With r2SCAN on r2SCAN+rVV10 geometries, we obtain for a surface Cu atom (bonded to 9 Cu, and to Sn of the adsorbate; 0.1 Å below the adsorbate-free surface's top heavy atom) beside reacted SnBr4 (split into Br2Sn (on Cu) and 2 × Br (on Cu)) on bare Cu(111) (coverage 1.14 per nm²) (remark: other products may be lower) a Bader charge of Cu (ground state) of -0.13 e and a Bader charge of Cu (with the core hole, counting its charge) of 0.37 e.
Calculations on one Cu adatom on free-standing monolayer 1H-MoS2 with two S vacancies, one per face at the closest possible separation, under 2% biaxial tensile strain (as adsorbed) with r2SCAN+rVV10 yield a Bader charge of Cu of 0.10 e, a Hirshfeld moment of Cu of 0.06 μB, a net spin moment of 1 μB and a shortest Cu-Mo distance of 2.58 Å.
Calculations on Cu migration by the interstitial mechanism in WN (Pm-3m) with DFT (r2SCAN) yield a Bader charge of Cu (in the lowest state) of 0.83 e, a magnetic moment of Cu (in the lowest state) of 0.0 μB, a relaxation volume (in the lowest state) of 6.4 Å³ and a shortest Cu-N distance (in the lowest state) of 2.10 Å.